Calculated properties

[rVV10] Sr3Bi2Se4Te2 (space group R-3m) (remark: without LO-TO splitting): highest-frequency Γ mode without LO–TO splitting = 184 1/cm
[GFN1-xTB (tight binding)] W3S8O (space group Cmmm), at 6 GPa: wavenumber of the lowest-lying optical phonon at the Brillouin zone centre (negative if imaginary) = -487.9 1/cm
[SevenNet-0 (machine-learned potential)] V3Nb3Pt2 (space group R32): GH = 35.62 GPa, aggregate Young's modulus Y (VRH) = 100.9 GPa, c11 = 251.9 GPa, c12 = 181.4 GPa, c13 = 177.0 GPa, c33 = 235.9 GPa
[r²SCAN] LaY2In (space group P4/mmm): atomic volume = 31.0 A^3/atom
[LAK] TaIr2B4 (space group Immm) (remark: doubtful: it includes the strain energy of another functional's geometry): formation energy per atom = -0.38 eV per atom
[DD-RSH-CAM] ZnAlAsSe (space group R3m): calculated direct gap Eg,dir = 2.733 eV
[BEEF-vdW] KSbTe2 (space group P4mm) (remark: without LO-TO splitting): highest-frequency Γ mode without LO–TO splitting = 198 1/cm
[HSE] RhIn2 (space group Cmc2_1), +3% [001] uniaxial strain: calculated Eg = 0.00 eV